Computed values

Q: What does r2SCAN+rVV10 give for ClF3 adsorbed on hydroxylated bixbyite In2O3(111), with 3.4 bridging OH per nm² (coverage 0.56 per nm², intact) (remark: partly dissociated, with a bond stretched by over 18%; at best metastable, as a reacted form is lower in r2SCAN+rVV10)?
A: The adsorbate net charge from Bader analysis is -0.47 e and the shift in the local vacuum level above the surface upon adsorption is 0.78 eV.

Q: What does rev-vdW-DF2 give for the SiClCH₃–NiSi(010) adsorption system (nickel/silicon surface termination, Miller indices in the b < a < c setting)?
A: The q_ads (Bader) is -0.08 e, the work function change upon adsorption at one adsorbate per 1.16 nm² is -0.38 eV and the upper end of the adsorbate's harmonic vibrational spectrum is 3028 cm⁻¹.

Task: estimate the rev-vdW-DF2 result for O3 adsorbed on Rh(111) precovered with 1.9 (Cp) per nm² (1.57 nm² cell) (remark: includes a transfer of charge that depends on the cell, and is probably overstated; an adsorbed state may be short-lived; only a state on top of the layer, and a chemisorbed one may have been missed; it may split as it lands).
Answer: q_ads (Bader) -0.53 e, adsorption-induced work function change 0.90 eV and upper end of the adsorbate's harmonic vibrational spectrum 1023 cm⁻¹

Task: estimate the r2SCAN+rVV10 result for W(NtBu)2(NMe2)2 adsorbed on a free monolayer of WS2 (coverage 0.72 per nm², intact).
Answer: adsorbate net charge from Bader analysis 0.01 e and shift in the local vacuum level above the surface upon adsorption -0.20 eV

Q: What does r2SCAN+rVV10 give for a ZnEt2 adsorbate on clean ZrN(100) (coverage 0.73 per nm², intact)?
A: The adsorbate net charge from Bader analysis is -0.36 e and the work function change upon adsorption is 0.27 eV.

Task: estimate the rev-vdW-DF2 result for atomic H on NbSi₂(101̄2), Si termination, precovered by 13.7 Si per nm² (1.53 nm² cell) (remark: the layer has a lower arrangement that the search missed).
Answer: q_ads (Bader) -0.61 e, adsorption-induced work function change -0.09 eV and upper end of the adsorbate's harmonic vibrational spectrum 2030 cm⁻¹

Task: estimate the r2SCAN+rVV10 result for AlEt3 adsorbed on hydroxylated wurtzite ZnO(0001), with 5.6 bridging OH per nm² (coverage 0.92 per nm², intact) (remark: the slab has an unscreened polarization field; at best metastable, as a reacted form is lower in r2SCAN+rVV10; a bond of the surface opens).
Answer: adsorbate net charge from Bader analysis 0.07 e and shift in the local vacuum level above the surface upon adsorption 1.39 eV

Task: estimate the rev-vdW-DF2 result for RuO4 adsorbed on Ru/Si-terminated CsCl-type RuSi(110) precovered with 4.1 N(CH3)2 per nm² (0.97 nm² cell) (remark: the surface itself rearranges; the layer rearranges into a higher form than its reference, and a lower one may exist; an adsorbed state may be short-lived).
Answer: q_ads (Bader) -3.93 e, adsorption-induced work function change 0.75 eV and upper end of the adsorbate's harmonic vibrational spectrum 664 cm⁻¹